Y2InCu3O6 (yttrium indium copper oxide) in C2/m / LDA (remark: doubtful: it includes the strain energy of another functional's geometry) / formation energy from the elements -2.17 eV per atom
shandite-type Sn2Ni3S2, at p = 2.5 GPa / GGA-PBE / DOS within ~0.2 eV of E_F 0.557 states/eV per atom